First-principles data

Q: What does DD-RSH-CAM give for a substitutional B impurity at the O site ($\mathrm{B_{O}}$) in hafnon (HfSiO$_{4}$)?
A: The E(+/-) - E$_{VBM}$ is 5.77 eV, the E$_{CBM}$ - E(+/-) is 3.10 eV, the E(-/2-) - E$_{VBM}$ is 6.59 eV, the E$_{CBM}$ - E(-/2-) is 2.28 eV, the E(2-/3-) - E$_{VBM}$ is 6.89 eV and the E$_{CBM}$ - E(2-/3-) is 1.97 eV.

Task: estimate the PBEsol + Boltzmann transport with a constant relaxation time result for rocksalt HfC (r2SCAN structure) (remark: the same calculation in r2SCAN missed its lab check on Hall coefficients for a constant mean free path; the mean Hall coefficient's sign depends on the scattering that is assumed).
Answer: ordinary low-field Hall coefficient R$_{H}$ at 295 K (negative for electrons) -0.635 ×10⁻¹⁰ m³/C